BiO$_2$SbTe$_2$ in Cmmm, pressurized to 3 GPa; optB88-vdW; near-Fermi-level density of states (DOS, window half-width ≈ 0.2 eV): 0.351 states/eV per atom
Co$_3$MnPbSi$_3$ in R3; LDA; near-Fermi-level density of states (DOS, window half-width ≈ 0.2 eV): 0.676 states/eV per atom; spin polarisation near the Fermi level: -45.37 %; maximum spin magnetic moment on a single atom: 1.303 Bohr magnetons